DFT results

With DFT (r2SCAN), we obtain for LaFe4Si4 [I4/m] a Bader volume averaged over La sites of 21.9 Å³, a Bader volume averaged over Fe sites of 12.2 Å³ and a Bader volume averaged over Si sites of 16.1 Å³.
Calculations on TiAl$_{2}$Ge [I4/mmm] with DFT (r2SCAN) yield a Bader volume averaged over Ti sites of 11.4 Å³, a Bader volume averaged over Al sites of 14.6 Å³ and a Bader volume averaged over Ge sites of 21.4 Å³.
Calculations on V$_{5}$W$_{3}$ [Cmmm] with DFT (r2SCAN) yield a Bader volume averaged over V sites of 11.5 Å³ and a Bader volume averaged over W sites of 18.9 Å³.
With DFT (r2SCAN), we obtain for NiCu$_{5}$Zn$_{2}$ [P4/mmm] a Bader volume averaged over Ni sites of 12.0 Å³, a Bader volume averaged over Cu sites of 11.8 Å³ and a Bader volume averaged over Zn sites of 11.4 Å³.
Calculations on C$_{30}$H$_{15}$IN$_{9}$ [P1] with r2SCAN+rVV10 yield a Bader volume averaged over C sites of 10.0 Å³, a Bader volume averaged over H sites of 6.2 Å³, a Bader volume averaged over N sites of 21.6 Å³ and a Bader volume averaged over I sites of 45.0 Å³.
Calculations on Ba$_{2}$AgZn$_{3}$Sn$_{4}$ [P-4m2] with DFT (r2SCAN) yield a Bader volume averaged over Ba sites of 27.7 Å³, a Bader volume averaged over Ag sites of 23.6 Å³, a Bader volume averaged over Zn sites of 19.8 Å³ and a Bader volume averaged over Sn sites of 30.1 Å³.
With DFT (r2SCAN), we obtain for Ba$_{4}$Ga$_{5}$ [P6$_{3}$/mmc] a Bader volume averaged over Ba sites of 34.6 Å³ and a Bader volume averaged over Ga sites of 27.3 Å³.
With DFT (r2SCAN), we obtain for Zr$_{2}$CoAs [Amm2] a Bader volume averaged over Zr sites of 15.2 Å³, a Bader volume averaged over Co sites of 18.4 Å³ and a Bader volume averaged over As sites of 22.4 Å³.
Calculations on C$_{36}$H$_{20}$N$_{10}$O$_{10}$Pb$_{2}$ [P-1] with r2SCAN+rVV10 yield a Bader volume averaged over Pb sites of 22.3 Å³, a Bader volume averaged over C sites of 9.3 Å³, a Bader volume averaged over O sites of 15.9 Å³, a Bader volume averaged over N sites of 13.1 Å³ and a Bader volume averaged over H sites of 6.0 Å³.
Calculations on La$_{6}$RuIr$_{2}$Au [R3] with DFT (r2SCAN) yield a Bader volume averaged over La sites of 28.3 Å³, a Bader volume averaged over Ru sites of 32.6 Å³, a Bader volume averaged over Ir sites of 35.1 Å³ and a Bader volume averaged over Au sites of 36.3 Å³.
Calculations on IrIn$_{5}$ [I4/mcm] with DFT (r2SCAN) yield a Bader volume averaged over Ir sites of 23.6 Å³ and a Bader volume averaged over In sites of 22.4 Å³.
With r2SCAN+rVV10, we obtain for Ta3WSe2S6 [Imm2] a Bader volume averaged over Ta sites of 12.8 Å³, a Bader volume averaged over W sites of 13.6 Å³, a Bader volume averaged over Se sites of 25.0 Å³ and a Bader volume averaged over S sites of 22.6 Å³.
Calculations on Cs3PrTb2S6 [C2/m] with r2SCAN+rVV10 yield a Bader volume averaged over Cs sites of 35.7 Å³, a Bader volume averaged over Pr sites of 20.0 Å³, a Bader volume averaged over Tb sites of 16.5 Å³ and a Bader volume averaged over S sites of 32.7 Å³.
With DFT (r2SCAN), we obtain for La$_{4}$Mg$_{3}$Ir$_{2}$ [P2/m] a Bader volume averaged over La sites of 27.4 Å³, a Bader volume averaged over Mg sites of 25.4 Å³ and a Bader volume averaged over Ir sites of 33.4 Å³.
Calculations on Sc$_{3}$Ir$_{2}$In$_{3}$ [P-62m] with DFT (r2SCAN) yield a Bader volume averaged over Sc sites of 10.8 Å³, a Bader volume averaged over Ir sites of 26.1 Å³ and a Bader volume averaged over In sites of 24.4 Å³.
With DFT (r2SCAN), we obtain for ZrMoMn4 [F-43m] a Bader volume averaged over Zr sites of 14.3 Å³, a Bader volume averaged over Mo sites of 20.0 Å³ and a Bader volume averaged over Mn sites of 14.2 Å³.
Calculations on Cu$_{2}$InSn$_{2}$ [C2/c] with DFT (r2SCAN) yield a Bader volume averaged over Cu sites of 15.7 Å³, a Bader volume averaged over In sites of 22.9 Å³ and a Bader volume averaged over Sn sites of 25.2 Å³.
Calculations on Ba$_{12}$InSi$_{5}$ [Immm] with DFT (r2SCAN) yield a Bader volume averaged over Ba sites of 36.6 Å³, a Bader volume averaged over In sites of 73.1 Å³ and a Bader volume averaged over Si sites of 42.9 Å³.
With DFT (r2SCAN), we obtain for Ag$_{2}$GaBSe$_{4}$ [I-4] a Bader volume averaged over Ag sites of 22.4 Å³, a Bader volume averaged over Ga sites of 14.7 Å³, a Bader volume averaged over B sites of 6.9 Å³ and a Bader volume averaged over Se sites of 27.3 Å³.
Calculations on NaFe4Sb12 [Im-3] with DFT (r2SCAN) yield a Bader volume averaged over Na sites of 9.9 Å³, a Bader volume averaged over Fe sites of 13.6 Å³ and a Bader volume averaged over Sb sites of 27.3 Å³.
With DFT (r2SCAN), we obtain for Sr$_{2}$AuSn [P4/mmm] a Bader volume averaged over Sr sites of 20.4 Å³, a Bader volume averaged over Au sites of 38.0 Å³ and a Bader volume averaged over Sn sites of 43.5 Å³.
Calculations on SbCNS3F6 [P-1] with r2SCAN+rVV10 yield a Bader volume averaged over Sb sites of 8.2 Å³, a Bader volume averaged over C sites of 7.2 Å³, a Bader volume averaged over N sites of 14.2 Å³, a Bader volume averaged over S sites of 20.7 Å³ and a Bader volume averaged over F sites of 15.3 Å³.
Calculations on CaBi$_{2}$Se$_{4}$ [Cmcm] with r2SCAN+rVV10 yield a Bader volume averaged over Ca sites of 14.9 Å³, a Bader volume averaged over Bi sites of 23.3 Å³ and a Bader volume averaged over Se sites of 33.8 Å³.
Calculations on VW$_{7}$ [R-3m] with DFT (r2SCAN) yield a Bader volume averaged over V sites of 10.3 Å³ and a Bader volume averaged over W sites of 16.3 Å³.